In2Ga2Al3P7 (I-4m2) (-1% uniaxial strain along [001]) was studied in DFT-PBEsol, where its strain averaged over the two transverse directions equals 0.345 %.
Within DFT-PBEsol, AlGaN2 (aluminum gallium nitride) (P4/mmm) (ε_[110] = +1%, uniaxial) is found to have a strain averaged over the two transverse directions of -0.297 %.
Within DFT-PBEsol, Zn2TiSnO6 (zinc titanium tin oxide) (R3) (ε_[0001] = +1.5%, uniaxial) is found to have a strain averaged over the two transverse directions of -0.398 %.
Within DFT-PBEsol, 24R-zinc sulfide (R3m) (ε_[0001] = +2%, uniaxial) is found to have a strain averaged over the two transverse directions of -0.477 %.
Within DFT-PBE, hexagonal La2O3 (P-3m1) (-1% uniaxial strain along [1-100]) is found to have a strain averaged over the two transverse directions of 0.455 %.
InAlN2 (indium aluminum nitride) (P3m1) (ε_[0001] = +0.5%, uniaxial) was studied in DFT-PBE, where its strain averaged over the two transverse directions equals -0.128 %.
Sn2GePb (P3m1) (ε_[0001] = -3%, uniaxial) was studied in DFT-PBEsol, where its strain averaged over the two transverse directions equals 0.914 %.
Within DFT-PBEsol, MgZn3S4 (magnesium zinc sulfide) (P3m1) (ε_[0001] = -2.4%, uniaxial) is found to have a strain averaged over the two transverse directions of 0.686 %.